compound, system, theory, remark, shift of the vacuum level from the unmodified surface (against the potential deep in the slab) [eV]
"(0001) face of 4H-SiC with one H on each top Si atom, after adsorbing 3.1 HCl units per nm²", 0.98 nm² cell, RPBE//r2SCAN+rVV10, "a rebuilt layer, which a real surface needn't reach; on the hexagonally stacked one of this polytype's two terraces; r2SCAN+rVV10 missed its lab check on level shifts", 0.07